Simulation summary

- P substituting for Ni at the coincidence interface of Pnma NiSi(010) with Ta-terminated WC-type TaN(0001), one solute atom per 1.42 nm², matched at 5:19 surface cells, rotated by 7.4°, TaN strained by 3.5% and -3%: r2SCAN (remark: not checked against measurements; an idealized interface, with no sites tried inside the TaN; the host has moments that may be an artifact; the conductor would break within itself first) free-surface segregation energy from a substitutional site in bulk NiSi (negative if bound) (solute on the TaN fracture surface) -4.70 eV